Calculated properties

Cu4TaNb3O12 [C2]; HSE06; average bond length from Nb to its 6 closest atoms 2.003 angstrom; average bond length from Ta to its 6 closest atoms 1.996 angstrom
Ta2NbAsP2 [Cc]; r2SCAN; average bond length from Nb to its 6 closest atoms 2.569 angstrom; average bond length from Ta to its 6 closest atoms 2.561 angstrom